When gaseous NbCl4(NHtBu) (name: (tert-butylamido)tetrachloroniobium) is calculated with ωB97X-D3(BJ), the maximum bond angle θ(Cl-Nb-N) is 115 deg.